compound, symmetry, case, method, density of states within about 0.2 eV of the Fermi level [states/eV per atom], spin polarisation near the Fermi level [%], largest spin moment on one atom [μB], orbital moment of the most magnetic element [μB]
Pt5MnSb, P4/mmm, cell parameters taken from MnCu5Sb, DFT-LDA, 0.683, -9.53, 3.027, 0.081